DFT results

wurtzite AlN, antisite aluminum on the nitrogen sublattice, charge +1, spin 3/2, about C3v symmetry, nucleus: N with 4 Al at 1.86 to 1.91 Å, 3.19 Å from the atom with the most spin, mean of 6 alike | r²SCAN on HSE06 geometries (remark: the sign means little, as η is near 1) | quadrupole coupling eQVzz/h of ¹⁴N: -0.33 MHz